Computed values

[PBEsol] Hf2Nb3TiC6 (space group #12), (100)-oriented surface, 4.8 Å slab: density of electronic states g(E) within roughly 0.2 eV on either side of the Fermi level = 0.571 states/eV per atom
[r2SCAN] TaCuZn2 (space group P4mm), (110) surface, 4.0 Å film: density of electronic states g(E) within roughly 0.2 eV on either side of the Fermi level = 0.571 states/eV per atom
[PBEsol] thortveitite-type Sc2Ge2O7, W at the Ge position (WGe), 1 out of 6: net spin magnetisation per cell = 2 Bohr magnetons
[MACE-MPA-0 (machine-learned potential)] ZnTaNbN4 (space group #74): bulk modulus B0 = 185 GPa
[DD-r²SCANH] Ga7AlAs2Sb6 (space group Cm): theoretical largest energy gap near the Fermi level = 0.832 eV, theoretical E_LUMO − E_HOMO = 0.832 eV
[PET-OMat-S (machine-learned potential)] FeIrGa (space group #189): Voigt–Reuss–Hill shear modulus = 51.62 GPa, polycrystalline Young's modulus (Hill) = 139.8 GPa, c11 = 259.1 GPa, c12 = 164.4 GPa, c13 = 89.74 GPa, c33 = 247.9 GPa
[HSE12] KCd2Zn2As3 (space group #166), (11-20)-oriented surface, 8.4 Å slab: valence band maximum below the vacuum level = 4.52 eV
[MACE-MPA-0 (machine-learned potential)] InAu2Sb (space group #187), (11-20)-oriented surface, 6.5 Å slab: surface energy σ = 0.54 J/m^2
[r2SCAN] FePtNi2 (space group I-4m2), (100) surface, 3.6 Å film: net magnetization = 1.33 μ_B/atom
[r²SCAN+rVV10] Ti4Fe2As3 (space group #38), (010)-oriented surface, 16.6 Å slab (remark: doubtful): net magnetization = 0.43 μ_B/atom
[HSE06] PdSi3P4 (space group #121), As at the Si position (AsSi) (site 1 of 2), 1 out of 12: theoretical largest energy gap near the Fermi level = 0.621 eV, theoretical E_LUMO − E_HOMO = 0.000 eV
[HSE06] Y3Sb2Se (space group #164), (11-20)-oriented surface, 6.4 Å slab: density of electronic states g(E) within roughly 0.2 eV on either side of the Fermi level = 0.352 states/eV per atom